Relaxed structures from a DFT study of the reaction CH3* + H* → CH4(g) (recombinative desorption) at a threefold atom at the trench's edge and the dimer atom that it bears (In-CH3 and As-H) on otherwise clean InAs(001)-β2(2×4)

They can include metastable forms and reference structures, such as a clean host or a free molecule. Learned potentials proposed many of the starting structures, and made any amorphous part.

A slab (As56CH28In44), relaxed in r2SCAN+rVV10 with the first 56 atoms held:
129
Lattice="17.2042 0 0 0 17.2042 0 0 0 25" pbc="T T F"
H 0.987 0 6
H 3.314 0 6
H 7.615 0 6
H 9.589 0 6
H 11.916 0 6
H 16.217 0 6
H 3.314 4.301 6
H 5.288 4.301 6
H 7.615 4.301 6
H 11.916 4.301 6
H 13.89 4.301 6
H 16.217 4.301 6
H 0.987 8.602 6
H 3.314 8.602 6
H 7.615 8.602 6
H 9.589 8.602 6
H 11.916 8.602 6
H 16.217 8.602 6
H 3.314 12.903 6
H 5.288 12.903 6
H 7.615 12.903 6
H 11.916 12.903 6
H 13.89 12.903 6
H 16.217 12.903 6
As 2.15 0 6.994
As 6.452 0 6.994
As 10.753 0 6.994
As 15.054 0 6.994
As 2.15 4.301 6.994
As 6.452 4.301 6.994
As 10.753 4.301 6.994
As 15.054 4.301 6.994
As 2.15 8.602 6.994
As 6.452 8.602 6.994
As 10.753 8.602 6.994
As 15.054 8.602 6.994
As 2.15 12.903 6.994
As 6.452 12.903 6.994
As 10.753 12.903 6.994
As 15.054 12.903 6.994
In 2.15 2.15 8.514
In 6.452 2.15 8.514
In 10.753 2.15 8.514
In 15.054 2.15 8.514
In 2.15 6.452 8.514
In 6.452 6.452 8.514
In 10.753 6.452 8.514
In 15.054 6.452 8.514
In 2.15 10.753 8.514
In 6.452 10.753 8.514
In 10.753 10.753 8.514
In 15.054 10.753 8.514
In 2.15 15.054 8.514
In 6.452 15.054 8.514
In 10.753 15.054 8.514
In 15.054 15.054 8.514
As 12.897 2.109 9.967
As 4.323 2.174 10.025
As 0.049 2.253 9.964
As 8.62 2.27 10.027
As 8.619 6.339 10.016
As 4.325 6.423 10.029
As 12.898 10.718 9.963
As 4.323 10.79 10.024
As 8.623 10.826 10.033
As 0.049 10.855 9.964
As 8.62 14.948 10.023
As 4.326 15.028 10.03
As 12.971 6.441 10.143
As 17.192 6.414 10.128
As 12.972 15.047 10.134
As 17.192 15.019 10.13
In 8.701 0.008 11.349
In 4.371 8.61 11.45
In 8.731 8.564 11.381
In 4.38 0.001 11.468
In 16.973 0.127 11.474
In 16.954 8.725 11.467
In 13.331 0.075 11.554
In 13.111 4.163 11.623
In 4.418 4.294 11.626
In 13.284 8.691 11.565
In 13.173 12.785 11.59
In 4.431 12.908 11.635
In 17.113 4.228 11.695
In 8.705 4.323 11.722
In 17.13 12.831 11.696
In 8.68 12.889 11.692
As 2.092 0.012 12.844
As 6.571 0.002 12.846
As 10.946 8.548 12.83
As 2.082 8.622 12.831
As 6.564 8.624 12.83
As 10.949 17.187 12.789
As 2.238 4.293 13.202
As 10.873 4.307 13.225
As 2.249 12.91 13.205
As 10.891 12.904 13.207
As 15.172 0.916 13.263
As 15.107 3.419 13.251
As 6.531 4.272 13.303
As 15.161 9.511 13.257
As 15.118 12.014 13.253
As 6.539 12.911 13.321
In 2.9 1.989 14.339
In 10.242 1.984 14.298
In 2.843 6.619 14.309
In 2.883 10.599 14.328
In 10.253 10.587 14.282
In 2.898 15.225 14.321
In 10.192 15.214 14.308
In 6.394 6.661 14.55
In 11.001 6.61 14.635
In 6.531 10.524 14.639
In 6.565 1.893 14.667
In 6.557 15.304 14.654
H 13.629 6.54 15.332
As 8.681 7.455 15.769
C 12.727 6.583 15.943
As 8.679 1.244 16.234
As 4.42 7.359 16.234
As 4.454 9.843 16.241
As 8.661 9.893 16.213
As 4.462 15.96 16.243
As 8.654 15.965 16.248
As 4.469 1.239 16.254
H 12.687 5.705 16.587
H 12.746 7.486 16.553
H 8.64 7.025 17.219
